{"compound": "Gd2WO6", "space_group": "P212121, No. 19", "method": "HSE", "calculated energy gap [eV]": 4.95}